Ba substituting for Rb in RbCaH2F (P4/mmm) (1 in 6) was studied in r2SCAN (remark: doubtful), where its total magnetization of the cell equals 0.331 μB and its maximum atom-resolved spin moment equals 0.012 μB.
Within r2SCAN, a neutral B self-interstitial in NaBH3 (P-1) (vs. pure elements, 60 atoms/cell) is found to have an energy of formation of 3.02 eV.
Within MACE-MPA-0 (machine-learned potential), the neutral O vacancy (site 5 of 8) in Mg3In2SnO8 (Cm) (vs. pure elements, 28 atoms/cell) is found to have an energy of formation of 4.40 eV.
Within r2SCAN, Zr5AlPb2 (101) (I4/mcm) (d_slab = 7.4 Å) is found to have a calculated E_gap of 0.00 eV.
InGaAl3Sb5 (R3m) was studied in MACE-MPA-0 (machine-learned potential), where its VRH shear modulus G equals 22.97 GPa, its E_VRH equals 59.46 GPa, its elastic modulus C11 equals 83.85 GPa, its elastic modulus C12 equals 32.38 GPa, its elastic modulus C13 equals 27.39 GPa and its elastic modulus C33 equals 91.05 GPa.
A Mn atom occupying a B lattice site in magnesium boron nitride (P4/mmm) (1 in every 8 substituted) was studied in TASK, where its total magnetization of the cell equals 2.007 μB and its maximum atom-resolved spin moment equals 3.222 μB.
A 2D slab of InSiTe3 (P-31m) (2-layer stack) was studied in r²SCAN+D3(BJ), where its electron affinity χ equals 4.49 eV.
Within r2SCAN, the (100) surface of perovskite SrHfS3 (Pnma) (7.0 Å film) is found to have an electron affinity χ of 3.83 eV.
Sn2GeC (P-4m2) was studied in LAK, where its mean atomic volume equals 23.0 Å³ per atom.
Within PET-OMat-S (machine-learned potential), Bi3Sb2Se (C2/m) is found to have a mean atomic volume of 31.5 Å³ per atom.
Within PET-OMat-S (machine-learned potential), Sc4Zn3Si (R-3m) is found to have a mean atomic volume of 18.4 Å³ per atom.
BaCaPb (101) (P4/nmm) (d_slab = 4.4 Å) was studied in HSE06, where its calculated E_gap equals 0.40 eV.
Zr5Se5O3 (Cm) was studied in r2SCAN (remark: doubtful: the cell and its end members may not have kept one structure), where its mixing enthalpy with respect to R-3m Zr5O8 and R-3m Zr5Se8 equals 26.04 meV atom⁻¹.
Within SOGGA, Ga substituting for Zn (site 1 of 5) in CdZn5SSe5 (P3m1) (1 in 15) (remark: doubtful: the moment doesn't fit the electron count, so bands are partly filled on this k-mesh) is found to have a total magnetization of the cell of 0.875 μB and a maximum atom-resolved spin moment of 0.198 μB.
Within PBEsol, a neutral S vacancy in a sheet of Hf3SSe2Te3 (36-atom cell) (remark: doubtful) is found to have a WF of 4.73 eV.
Within r²SCAN+D3(BJ), CaZr4Zn5 (101) (P4/mmm) (d_slab = 9.9 Å) is found to have a near-Fermi-level density of states (DOS, window half-width ≈ 0.2 eV) of 0.810 states/eV per atom.